Calculated properties

formula, system, functional, remark, Bader charge of the attacked La [e], Bader charge of the leaving O [e], Bader charge of the molecule's attacking H [e], Bader charge of the transferred H [e]
amorphous-phase La2Si2O7, "reaction La-O + H2 → La-H + H-O of one molecule with one La-O bond, at one 2.36 Å bond picked for a low transition state and for a low product, with the attacked La bonded to 7 O, and the leaving O to 3 La at angles of 109° and 110° to the bond, in the product", r2SCAN+rVV10, a learned potential made the glass; other bonds change too; the attacked bond doesn't fully break, 2.19, -1.35, -0.65, 0.60